Simulation summary

Within r2SCAN on HSE06 geometries, a pair made of zinc at the aluminum position and zirconium at the aluminum position (Zn_{Al}–Zr_{Al}) in alpha-alumina in R-3c, no. 167 (charge -1, spin 1/2, about C1 symmetry, nucleus: O with 3 Al at 1.82 to 1.94 Å and 1 Zr at 2.09 Å, 2.09 Å from the atom with the most spin) (remark: in a test radical the isotropic part was over 25% off the all-electron value) is found to have an isotropic ¹⁷O hyperfine constant A_iso of -3.41 MHz and an anisotropic ¹⁷O hyperfine coupling constant b (A∥ = a + 2b) of -5.14 MHz.